MACE-MPA-0 (machine-learned potential) gives Mn2FeNi (P4/mmm) a K_0 of 137 GPa.